r2SCAN+D3(BJ) predicts that rhombohedral BaCa2Ta2O8 (#160) (remark: doubtful: it includes the strain energy of another functional's geometry) has an energy of mixing from Ba3Ta2O8 and Ca3Ta2O8 in the R-3m structure of 65.54 meV/atom.